RPBE run on lattice diffusion of Nb in Rh (remark: the same calculation in r2SCAN missed its lab check) finished: energy barrier for migration of the pair formed by Nb on a Rh site and a Rh vacancy = 1.83 eV